bare hexagonal La2O3(0001), F atom (bonded to 4 La of the surface) of reacted MoF6 (split into F5MoO (with O from the slab, on La) and F (on La)), coverage 0.83 per nm² by r2SCAN ΔSCF on r2SCAN+rVV10 geometries (remark: not checked against measurements; other products may be lower) -> initial-state part of the F 1s shift (relative to F bonded to Mo in gaseous MoF6) -2.75 eV
TiN(111) with a mixed O/OH termination (O:OH = 2:1) filling all sites of the next N layer, F atom (in CHF2; bonded to C; accepting an H bond from O; one of 2 alike) of reacted CF2 (turned into CHF2 (with H from the slab, on O)), coverage 1.08 per nm² by r2SCAN ΔSCF on r2SCAN+rVV10 geometries (remark: not checked against measurements; an idealized termination; other products may be lower) -> initial-state part of the F 1s shift (relative to F bonded to C in gaseous CF2, after adding the adsorbate-free surface's work function) -1.80 eV
clean (110) surface of GaAs, F atom (in F3S, which has no bond to the surface; bonded to S; F-S 1.53 Å) of reacted SF6 (split into F3S (with no bond to the surface) and 3 × F (on Ga)), coverage 0.74 per nm² by r2SCAN ΔSCF on r2SCAN+rVV10 geometries (remark: not checked against measurements; other products may be lower) -> initial-state part of the F 1s shift (relative to F bonded to S in gaseous SF6) 1.33 eV
clean monoclinic HfO2(-111) surface, F atom (bonded to N; one of 3 alike) of intact adsorbed NF3, coverage 0.76 per nm² by r2SCAN ΔSCF on r2SCAN+rVV10 geometries (remark: not checked against measurements; at best metastable, as a reacted form is lower) -> initial-state part of the F 1s shift (relative to F bonded to N in gaseous NF3) 0.76 eV